Calculated properties

Measurements on undoped LiNbO3 (R3c) find a band gap of 4.0 eV (approximate value).
Q: What does LDA give for the As$_{Nb}$ defect in ferroelectric lithium metaniobate [R3c] (sublattice concentration 1/8)?
A: The computed widest gap near the Fermi level is 2.772 eV and the computed gap between filled and empty levels is 2.772 eV.

Task: estimate the HSE06 result for a BaPtGa$_3$(100) slab [I4mm] (slab thickness = 13.4 Å).
Answer: density of states within about 0.2 eV of the Fermi level 0.484 states/eV per atom